r²SCAN with spin–orbit coupling run on orthorhombic SrCa2Po3 (Immm) finished: band gap E_g including spin-orbit coupling (r2SCAN) = 1.04 eV